{"compound": "tetragonal (P42/nmc) HfO₂ with 12.5% Y on the cation sublattice and 3.12% compensating vacancies on the O sublattice, the dopants clustered on neighbouring sites", "system": "no external stress, supercell composition Hf₂₈Y₄O₆₂", "method": "PBEsol", "remark": "the tetragonal cell has distorted in this method", "longest edge of the pseudocubic cell [Å]": 5.165}